With r2SCAN, we obtain for P_O in alpha-quartz silicon dioxide (charge 0, C1 symmetry, atom: the defect's P, with 2 Si as neighbours) a largest eigenvalue of the on-site force-constant matrix (all other atoms held fixed) of 22.8 eV/Å², an on-site force constant along the intermediate principal axis (all other atoms fixed) of 15.4 eV/Å² and a minimum principal value of the onsite force-constant tensor Φii (all other atoms clamped) of 3.31 eV/Å².